Calculated properties

Q: What does PBEsol on HSE06+D3(BJ) geometries give for an S vacancy (charge 0; 1.5 Å into the monolayer MoS2 from the interface; nearest its centre are S at 1.0 Å, Mo at 2.2 Å and S at 2.3 Å) in a stack of a-SiO2/ML-MoS2 (remark: atoms' shifts narrowly missed their lab check; one small model of the interface; includes a wider rearrangement of the stack; atoms move off their sites)?
A: The initial-state S 2p binding-energy shift caused by the defect (one atom 3.2 Å from the defect's centre) is 0.10 eV, the initial-state Mo 3d binding-energy shift caused by the defect (one atom 3.2 Å from the defect's centre) is -0.05 eV, the initial-state S 2p binding-energy shift caused by the defect (one atom 3.4 Å from the defect's centre) is 0.06 eV, the initial-state S 2p binding-energy shift caused by the defect (mean over 2 atoms 3.9 Å from the defect's centre) is -0.01 eV, the initial-state S 2p binding-energy shift caused by the defect (mean over 2 atoms 4.1 Å from the defect's centre) is 0.06 eV and the initial-state Mo 3d binding-energy shift caused by the defect (one atom 4.4 Å from the defect's centre) is -0.04 eV.

Task: estimate the ωB97M-V//ωB97X-D3(BJ) result for the gas-phase formation of TaH3Cl2 and CH4 from TaH2(CH3)Cl2 and H2 by protonolysis (remark: this method missed its lab check on activation energies).
Answer: activation enthalpy at 298 K (from separated reactants, singlet path) 68.7 kJ/mol

Q: What does PBEsol on r²SCAN geometries give for the recoil ejection of Cl from the surface of rearranged form of amorphous InGaZnO4 with OH, then modified (added HCl: 0.9 per nm²) (kick along the outward normal to the Cl atom, which has 1 Cl-In bond to the surface and is outermost, 1.16 nm² cell at 0 K) (remark: not checked against measurements; a learned potential made the glass)?
A: The frozen-atom removal energy (to take neutral Cl far away with every atom frozen) is 4.18 eV.

Q: What does r2SCAN give for an O atom (bonded to 4 In; 2.55 Å from the defect) at interstitial H (charge +1; as a hydroxyl; nearest metals In at 2.4 Å, In at 2.6 Å, In at 2.7 Å, In at 2.9 Å and In at 3.0 Å) in amorphous In2O3 (remark: such values missed their lab check; a learned potential made the glass)?
A: The quadrupole coupling C_Q of ¹⁷O is -1.62 MHz and the field-gradient asymmetry η is 0.48.